Within DFT (PBE), HfC [Fm-3m] (on the lattice of NbC) is found to have a bulk modulus of 378 GPa. Experiment gives unstrained HfC (Fm-3m) a bulk modulus of 241 GPa (298 K).

tetragonal FeGa2Se4 [I-42m] was studied in PET-OMat-S (machine-learned potential), where its bulk modulus equals 37 GPa.

Within r2SCAN meta-GGA, t-HfO2 is found to have a bulk modulus of 201 GPa. In experiments on HfO2 (PbCl2 type, Pnma), the bulk modulus is 340 GPa.

orthorhombic W2CrO9 [Cmmm] was studied in SevenNet-0 (machine-learned potential), where its bulk modulus equals 119 GPa.

Within SevenNet-l3i5 (machine-learned potential), tetragonal Cu6SbSn [P4/mmm] is found to have a bulk modulus of 116 GPa.

cubic Ca3GeS [Pm-3m] was studied in DFT (PBE), where its bulk modulus equals 39 GPa.

NbVC2 [P4/mmm] was studied in MACE-MPA-0 (machine-learned potential), where its bulk modulus equals 306 GPa.

Within DFT (PBEsol), cubic CsHgF3 [Pm-3m] (on the lattice of CsPbF3) is found to have a bulk modulus of 24 GPa.

Within PET-OMAD-S (machine-learned potential), rhombohedral V2WNb2C5 [R-3m] is found to have a bulk modulus of 299 GPa.

Mo [Im-3m] was studied in optB86b-vdW, where its bulk modulus equals 272 GPa. In experiments on Mo (Im-3m), the bulk modulus is 263 GPa (bcc, polycrystal).

hexagonal LiBaBi [P-62m] was studied in PBE+D3(BJ), where its bulk modulus equals 29 GPa.

Within SevenNet-l3i5 (machine-learned potential), ThNiSn [F-43m] is found to have a bulk modulus of 121 GPa.

Ti4C3N [Pm-3m] was studied in DFT (PBE), where its bulk modulus equals 258 GPa.

Within SevenNet-l3i5 (machine-learned potential), trigonal In2CO [P3m1] is found to have a bulk modulus of 94 GPa.

Within PET-MAD-S 1.6 (machine-learned potential), tetragonal Sc5N4P [I4/m] is found to have a bulk modulus of 159 GPa.

monoclinic In2AlNAs2 [Cm] was studied in PET-OMAD-S (machine-learned potential), where its bulk modulus equals 76 GPa.